silanol-terminated SiO2 (α-cristobalite, (101) face) with 4.9 single ≡Si–OH sites per nm², C atom (in C9H22N3, which has no bond to the surface; bonded to H, N and 2 C; one of 2 alike) of reacted N,N'-diisopropyl-N'',N''-dimethylguanidine (turned into C9H22N3 (with H from the slab, with no bond to the surface)), coverage 0.61 per nm² by HSE06 ΔSCF on r2SCAN+rVV10 geometries (remark: its lab check passed, but had no case like this; other products may be lower) => core-level C 1s binding energy (from the vacuum level of the adsorbate-free surface, calibrated to one measured line) 292.23 eV